Simulation summary

crystal, case, functional, remark, result
amorphous InGaZnO_x (In/Ga/Zn molar ratio 1/1/2), "Ga atom (bonded to 5 O; to 4 O without the defect; 2.71 Å from the defect) at interstitial H (charge -1; as a hydroxyl; nearest metals Zn at 2.5 Å, Zn at 2.5 Å, Zn at 2.6 Å, Ga at 2.7 Å and In at 2.8 Å)", HSE06 on r2SCAN geometries, "such values missed their lab check; a learned potential made the glass; metals trap two of the electrons, and in HSE06 such forms are almost never as stable as charge +1; includes a lasting rearrangement of the glass", quadrupole coupling C_Q of ⁷¹Ga -11.2 MHz
amorphous InGaZnO4, "Ga atom (bonded to 5 O; to 4 O without the defect; 2.45 Å from the defect) at interstitial H (charge -1; as a hydroxyl; nearest metals Ga at 2.4 Å, Ga at 2.6 Å, Zn at 2.9 Å, In at 2.9 Å and Zn at 3.0 Å)", LAK on r2SCAN geometries, "such values missed their lab check; a learned potential made the glass; it may ionize in a larger cell; metals trap two of the electrons, and in HSE06 such forms are almost never as stable as charge +1; includes a lasting rearrangement of the glass", quadrupole coupling C_Q of ⁷¹Ga -20.6 MHz
amorphous InGaZnO_x (In/Ga/Zn molar ratio 1/4/1), "Ga atom (bonded to 4 O; 2.68 Å from the defect) at an O vacancy holding one H (charge +1; as H on metal; the missing O was bonded to 1 In and 2 Ga; nearest metals Zn at 2.0 Å, In at 2.3 Å, Ga at 2.7 Å, Ga at 3.1 Å and Ga at 3.4 Å)", HSE06 on r2SCAN geometries, such values missed their lab check; a learned potential made the glass; includes a lasting rearrangement of the glass, quadrupole coupling C_Q of ⁷¹Ga 19.8 MHz
amorphous In-Ga oxide (In:Ga = 3:1), "Ga atom (bonded to 4 O at 1.82 to 1.84 Å), defect-free, quenched sample 3", DFT-r2SCAN, such values missed their lab check; a learned potential made the glass, quadrupole coupling C_Q of ⁷¹Ga 14.4 MHz; field-gradient asymmetry η 0.14
amorphous In-Ga-Zn oxide (In:Ga:Zn = 2:3:1), "Ga atom (bonded to 4 O at 1.84 to 1.86 Å), defect-free, quenched sample 1", DFT-r2SCAN, such values missed their lab check; a learned potential made the glass, quadrupole coupling C_Q of ⁷¹Ga -7.5 MHz; field-gradient asymmetry η 0.31
amorphous Ga2O3, "Ga atom (bonded to 4 O; 3.14 Å from the defect) at an O vacancy (charge +2; the missing O was bonded to 4 Ga; nearest metals Ga at 1.9 Å, Ga at 2.1 Å, Ga at 2.4 Å, Ga at 2.6 Å and Ga at 3.1 Å)", DFT-r2SCAN, such values missed their lab check; a learned potential made the glass, quadrupole coupling C_Q of ⁷¹Ga 10.7 MHz; field-gradient asymmetry η 0.34
amorphous InGaZnO_x (In/Ga/Zn molar ratio 2/1/1), "Ga atom (bonded to 4 O; 3.89 Å from the defect) at interstitial H (charge -1; as H on metal; nearest metals Zn at 1.6 Å, Ga at 1.8 Å, In at 3.0 Å, In at 3.2 Å and Zn at 3.3 Å)", DFT-r2SCAN, such values missed their lab check; a learned potential made the glass; usually not the lowest form at this charge, quadrupole coupling C_Q of ⁷¹Ga -8.6 MHz; field-gradient asymmetry η 0.51
amorphous InGaZnO_x (In/Ga/Zn molar ratio 3/2/1), "Ga atom (bonded to 5 O; to 6 O without the defect; 2.37 Å from the defect) at an O vacancy (charge 0; the missing O was bonded to 2 In and 2 Ga; nearest metals In at 1.9 Å, Ga at 2.2 Å, In at 2.3 Å, Ga at 2.4 Å and In at 2.9 Å)", DFT-r2SCAN, such values missed their lab check; a learned potential made the glass, quadrupole coupling C_Q of ⁷¹Ga -7.4 MHz; field-gradient asymmetry η 0.14
amorphous In-Ga oxide (In:Ga = 1:1), "Ga atom (bonded to 6 O; 3.94 Å from the defect) at an O vacancy holding one H (charge +1; as H on metal; the missing O was bonded to 3 In and 1 Ga; nearest metals Ga at 1.9 Å, In at 2.2 Å, In at 2.5 Å, In at 2.8 Å and In at 3.2 Å)", HSE06 on r2SCAN geometries, such values missed their lab check; a learned potential made the glass, quadrupole coupling C_Q of ⁷¹Ga -15.6 MHz
amorphous InGaZnO_x (In/Ga/Zn molar ratio 1/2/1), "Ga atom (bonded to 5 O; 2.62 Å from the defect) at interstitial H (charge -1; as a hydroxyl; nearest metals Ga at 2.5 Å, Ga at 2.6 Å, Ga at 2.6 Å, Ga at 2.6 Å and In at 2.6 Å)", LAK on r2SCAN geometries, "such values missed their lab check; a learned potential made the glass; metals trap two of the electrons, and in HSE06 such forms are almost never as stable as charge +1", quadrupole coupling C_Q of ⁷¹Ga 19.5 MHz
amorphous InGaZnO_x (In/Ga/Zn molar ratio 3/1/2), "Ga atom (bonded to 4 O; to 5 O without the defect; 2.29 Å from the defect) at an O vacancy (charge 0; the missing O was bonded to 2 In, 1 Ga and 1 Zn; nearest metals In at 1.5 Å, In at 1.7 Å, Ga at 2.3 Å, Zn at 2.9 Å and Ga at 3.4 Å)", HSE06 on r2SCAN geometries, such values missed their lab check; a learned potential made the glass; includes a lasting rearrangement of the glass, quadrupole coupling C_Q of ⁷¹Ga 11.3 MHz
amorphous InGaZnO_x (In/Ga/Zn molar ratio 1/3/2), "Ga atom (bonded to 4 O; 1.90 Å from the defect) at an O vacancy (charge +2; the missing O was bonded to 3 Ga; nearest metals Ga at 1.7 Å, Ga at 1.9 Å, Zn at 3.1 Å, Zn at 3.3 Å and Ga at 3.4 Å)", DFT-r2SCAN, such values missed their lab check; a learned potential made the glass; includes a lasting rearrangement of the glass, quadrupole coupling C_Q of ⁷¹Ga 15.8 MHz; field-gradient asymmetry η 0.22
amorphous InGaZnO_x (In/Ga/Zn molar ratio 2/2/1), "Ga atom (bonded to 5 O; 2.53 Å from the defect) at interstitial H (charge +1; as a hydroxyl; nearest metals Ga at 2.2 Å, Ga at 2.5 Å, Ga at 2.7 Å, In at 2.8 Å and Ga at 3.3 Å)", LAK on r2SCAN geometries, "such values missed their lab check; a learned potential made the glass; the sign means little, as η is near 1", quadrupole coupling C_Q of ⁷¹Ga 11.4 MHz
amorphous InGaZnO_x (In/Ga/Zn molar ratio 1/3/6), "Ga atom (with a share of the trapped electrons; neighbours O at 1.86, 1.89 and 1.91 Å; nearest metal Ga at 2.50 Å; 1.34 Å from the defect) at an O vacancy (charge 0; the missing O was bonded to 2 Ga and 1 Zn; nearest metals Ga at 1.3 Å, Ga at 1.7 Å, Zn at 2.3 Å, Ga at 3.1 Å and Zn at 3.1 Å)", LAK on r2SCAN geometries, such values missed their lab check; a learned potential made the glass, quadrupole coupling C_Q of ⁷¹Ga 19.3 MHz; field-gradient asymmetry η 0.62
amorphous indium-gallium oxide (1:2 In:Ga), "Ga atom (bonded to 4 O; 2.29 Å from the defect) at interstitial H (charge +1; as a hydroxyl; nearest metals Ga at 2.3 Å, In at 2.5 Å, Ga at 2.7 Å, Ga at 2.8 Å and In at 3.1 Å)", DFT-r2SCAN, such values missed their lab check; a learned potential made the glass, quadrupole coupling C_Q of ⁷¹Ga -9.2 MHz; field-gradient asymmetry η 0.77
amorphous In-Ga oxide (In:Ga = 1:5), "Ga atom (bonded to 4 O; 2.94 Å from the defect) at interstitial H (charge +1; as a hydroxyl; nearest metals Ga at 2.4 Å, Ga at 2.5 Å, In at 2.5 Å, Ga at 2.8 Å and Ga at 2.9 Å)", DFT-r2SCAN, such values missed their lab check; a learned potential made the glass, quadrupole coupling C_Q of ⁷¹Ga 19.9 MHz; field-gradient asymmetry η 0.07
amorphous Ga-Zn oxide (Ga:Zn = 1:1), "Ga atom (bonded to 4 O at 1.81 to 1.92 Å), defect-free, quenched sample 1", HSE06 on r2SCAN geometries, such values missed their lab check; a learned potential made the glass, quadrupole coupling C_Q of ⁷¹Ga -20.7 MHz
amorphous In-Ga-Zn oxide (In:Ga:Zn = 4:2:3), "Ga atom (bonded to 4 O; 2.32 Å from the defect) at interstitial H (charge -1; as H on metal; nearest metals In at 1.8 Å, Ga at 2.3 Å, Ga at 2.7 Å, Zn at 2.8 Å and Zn at 3.0 Å)", HSE06 on r2SCAN geometries, such values missed their lab check; a learned potential made the glass; usually not the lowest form at this charge, quadrupole coupling C_Q of ⁷¹Ga 16.8 MHz